Simulation summary

crystal, symmetry, case, theory, average distance from each atom to its closest neighbor [Å], shortest center-to-vertex distance in the Pd coordination polyhedron [Å], maximum distance from Pd to its first-shell neighbors [Å]
Pd3Cr, "I4/mmm, #139", "-2.4% biaxial strain in the (001) plane, other dimensions held", PBEsol, 2.653, 2.653, 2.690